Calculated properties

Crystal & Space group & System & Theory & Remark & Result & lab value \\
\hline
Hf$_5$TiC$_2$N$_4$ & P$\bar{3}$m1, No. 164 & - & MACE-MPA-0 (machine-learned potential) & - & elastic stiffness coefficient c$_{44}$ 171.8 GPa & - \\
Mn$_2$TiSnO$_6$ & R3, No. 146 & - & MACE-MPA-0 (machine-learned potential) & - & elastic stiffness coefficient c$_{44}$ 60.81 GPa; VRH Poisson's ratio 0.325; polycrystalline longitudinal sound velocity 6.923 km/s; polycrystalline shear wave velocity 3.524 km/s; elastic-constant Debye temperature T$_D$ 514.9 K & - \\
YIr & Pm-3m & on the lattice of LuIr & DFT (r2SCAN) & - & elastic stiffness coefficient c$_{44}$ 74.93 GPa & - \\
WNb & Pm$\bar{3}$m, No. 221 & pressurized to 4 GPa & DFT-PBE & - & elastic stiffness coefficient c$_{44}$ 72.78 GPa; VRH Poisson's ratio 0.346; polycrystalline longitudinal sound velocity 5.161 km/s; polycrystalline shear wave velocity 2.504 km/s; elastic-constant Debye temperature T$_D$ 327.8 K & - \\
PbSb$_2$O$_6$ & R3, No. 146 & - & SevenNet-l3i5 (machine-learned potential) & - & elastic stiffness coefficient c$_{44}$ 28.25 GPa; VRH Poisson's ratio 0.285; polycrystalline longitudinal sound velocity 2.994 km/s; polycrystalline shear wave velocity 1.642 km/s; elastic-constant Debye temperature T$_D$ 219.8 K & - \\
V$_2$HfCN$_2$ & P3m1, No. 156 & - & MACE-MPA-0 (machine-learned potential) & - & elastic stiffness coefficient c$_{44}$ 152.8 GPa; VRH Poisson's ratio 0.286; polycrystalline longitudinal sound velocity 7.009 km/s; polycrystalline shear wave velocity 3.839 km/s; elastic-constant Debye temperature T$_D$ 594.9 K & - \\
Pd & Fm-3m & - & DFT-PBE & - & elastic stiffness coefficient c$_{44}$ 63.90 GPa & C44 = 72 GPa (cubic, single crystal, 298 K, adiabatic) \\
CdHgSTe & P3m1, No. 156 & - & DFT-PBEsol & doubtful & elastic stiffness coefficient c$_{44}$ 10.90 GPa; VRH Poisson's ratio 0.382; polycrystalline longitudinal sound velocity 3.107 km/s; polycrystalline shear wave velocity 1.359 km/s; elastic-constant Debye temperature T$_D$ 147.5 K & - \\
RuTi & Pm$\bar{3}$m, No. 221 & - & DFT-PBEsol & - & elastic stiffness coefficient c$_{44}$ 95.33 GPa; VRH Poisson's ratio 0.286; polycrystalline longitudinal sound velocity 6.737 km/s; polycrystalline shear wave velocity 3.691 km/s; elastic-constant Debye temperature T$_D$ 506.4 K & - \\
Nb$_3$Co$_3$GeSi$_2$ & P$\bar{6}$, No. 174 & - & MACE-MPA-0 (machine-learned potential) & - & elastic stiffness coefficient c$_{44}$ 151.2 GPa; VRH Poisson's ratio 0.303; polycrystalline longitudinal sound velocity 6.510 km/s; polycrystalline shear wave velocity 3.462 km/s; elastic-constant Debye temperature T$_D$ 480.6 K & - \\
Sr$_5$Cd$_4$Al & P4/mmm, No. 123 & - & SevenNet-l3i5 (machine-learned potential) & - & elastic stiffness coefficient c$_{44}$ 16.43 GPa & - \\
Fe$_2$Co$_3$Ni$_3$ & P4mm, No. 99 & - & SevenNet-0 (machine-learned potential) & - & elastic stiffness coefficient c$_{44}$ 72.75 GPa; VRH Poisson's ratio 0.369; polycrystalline longitudinal sound velocity 4.928 km/s; polycrystalline shear wave velocity 2.248 km/s; elastic-constant Debye temperature T$_D$ 338.7 K & - \\